First-principles data

crystal & system & functional & remark & ΔM_spin of the FM slab upon adsorption [μB per molecule] \\
\hline
bare Co(0001) substrate & ordered monolayer of the carboxylic acid C12H22O2 (R-COOH → RCOO* + ½ H2, R = undec-10-enyl), 1-molecule cell, 4.76 molecules/nm² & r2SCAN+rVV10 on rev-vdW-DF2 geometries & not checked against measurements; uncertain by about 0.2 μB & 0.2 \\